First-principles data

## CsNpSnSe3 (P21/m)
r²SCAN+rVV10 results
average Bader volume per Cs atom: 39.0 Å^3
average Bader volume per Np atom: 22.2 Å^3
average Bader volume per Sn atom: 25.6 Å^3
average Bader volume per Se atom: 39.1 Å^3

## Sc2Co3Si4 (Cmce)
r2SCAN meta-GGA results
average Bader volume per Sc atom: 10.1 Å^3
average Bader volume per Co atom: 13.5 Å^3
average Bader volume per Si atom: 14.5 Å^3

## Pd3InP (P1)
r2SCAN meta-GGA results
average Bader volume per Pd atom: 17.5 Å^3
average Bader volume per In atom: 17.4 Å^3
average Bader volume per P atom: 14.3 Å^3

## MnTi2Te6 (C2/m)
r²SCAN+rVV10 results
average Bader volume per Mn atom: 12.3 Å^3
average Bader volume per Ti atom: 10.9 Å^3
average Bader volume per Te atom: 35.0 Å^3

## Y2FeSi (Amm2)
r2SCAN meta-GGA results
average Bader volume per Y atom: 17.6 Å^3
average Bader volume per Fe atom: 25.6 Å^3
average Bader volume per Si atom: 28.4 Å^3

## Ra2SrBi2 (Cmc21)
r²SCAN+rVV10 results
average Bader volume per Ra atom: 39.6 Å^3
average Bader volume per Sr atom: 23.7 Å^3
average Bader volume per Bi atom: 69.3 Å^3

## chromium difluoride (CrF2) (P21/c)
r²SCAN+U results
average Bader volume per Cr atom: 11.2 Å^3
average Bader volume per F atom: 14.0 Å^3

## Rb4LiCu3F12 (I4/mmm)
r2SCAN meta-GGA results
average Bader volume per Rb atom: 21.4 Å^3
average Bader volume per Li atom: 3.6 Å^3
average Bader volume per Cu atom: 8.1 Å^3
average Bader volume per F atom: 13.3 Å^3

## cupric fluoride (CuF2) (Pbcn)
r²SCAN+U results
average Bader volume per Cu atom: 9.1 Å^3
average Bader volume per F atom: 12.4 Å^3

## PbMgMn2F8 (Cmmm)
r²SCAN+U results
average Bader volume per Pb atom: 21.1 Å^3
average Bader volume per Mg atom: 4.6 Å^3
average Bader volume per Mn atom: 10.6 Å^3
average Bader volume per F atom: 15.3 Å^3

## Sr2InSbO6 (C2/m)
r2SCAN meta-GGA results
average Bader volume per Sr atom: 16.3 Å^3
average Bader volume per In atom: 11.0 Å^3
average Bader volume per Sb atom: 8.7 Å^3
average Bader volume per O atom: 13.6 Å^3

## MnSO4 (C2/c)
r²SCAN+U results
average Bader volume per Mn atom: 12.5 Å^3
average Bader volume per S atom: 3.4 Å^3
average Bader volume per O atom: 16.0 Å^3

## MgGa6Sn2 (C2/m)
r2SCAN meta-GGA results
average Bader volume per Mg atom: 7.0 Å^3
average Bader volume per Ga atom: 20.1 Å^3
average Bader volume per Sn atom: 28.2 Å^3

## LaCu2Sb2O4S2 (I4/mmm)
r²SCAN+rVV10 results
average Bader volume per La atom: 17.2 Å^3
average Bader volume per Cu atom: 11.9 Å^3
average Bader volume per Sb atom: 17.9 Å^3
average Bader volume per O atom: 13.0 Å^3
average Bader volume per S atom: 22.3 Å^3

## Ag3MgCl8 (C2/m)
r²SCAN+rVV10 results
average Bader volume per Ag atom: 16.9 Å^3
average Bader volume per Mg atom: 5.5 Å^3
average Bader volume per Cl atom: 27.9 Å^3

## antiperovskite Pr3AlC (Pm-3m)
r2SCAN meta-GGA results
average Bader volume per Pr atom: 24.5 Å^3
average Bader volume per Al atom: 45.3 Å^3
average Bader volume per C atom: 18.1 Å^3